First-principles data

Cl segregant at the Σ3 (111)[1-10] STGB in bcc Mo, 1 solute atom per 0.69 nm² by RPBE (remark: only its sign in r2SCAN was checked against measurements) => change in ideal work of separation per segregant atom, Rice-Wang thermodynamic model, segregant at its most favourable site on either fracture surface (negative if embrittling) -4.33 eV
silicon, substitutional Pd atom, total magnetization (μB): 1 for q = +1, 0 for q = 0 by DD-r²SCAN (remark: the spin is unsure; such values missed their lab check) => reorganization energy in charge state +1, from the optimized geometry of charge state 0 0.15 eV, Huang–Rhys factor for lattice relaxation after the charge-state change 0 → +1, evaluated in charge state +1 12, effective vibrational quantum ħΩ at charge +1 along the generalized coordinate Q between charge states +1 and 0 13 meV, reorganization energy in charge state 0, from the optimized geometry of charge state +1 0.19 eV, Huang–Rhys factor for lattice relaxation after the charge-state change +1 → 0, evaluated in charge state 0 10, effective vibrational quantum ħΩ at charge 0 along the generalized coordinate Q between charge states +1 and 0 18 meV